Simulation summary

When Tl2SeBr6 (space group I4/m) is calculated with TPSSh, the theoretical widest gap near the Fermi level is 2.493 eV and the theoretical gap between filled and empty levels is 2.493 eV.
We ran r²SCAN on trigonal KFeMo2O8 (space group P-3m1) and found that its theoretical widest gap near the Fermi level is 1.939 eV and its theoretical gap between filled and empty levels is 1.939 eV.
We ran HSE06 on a neutral N-on-C antisite in a sheet of CoC4N2H4Cl2 (26-atom cell) (remark: doubtful) and found that its theoretical widest gap near the Fermi level is 1.932 eV and its theoretical gap between filled and empty levels is 1.932 eV.
We ran B3LYP+SOC on SrSnO3 (space group Imma) and found that its theoretical widest gap near the Fermi level is 3.498 eV and its theoretical gap between filled and empty levels is 3.498 eV. In experiments on SrSnO3 (Pnma), the optical gap is 3.88 eV (298 K, direct allowed, undoped sample, UV-visible absorption).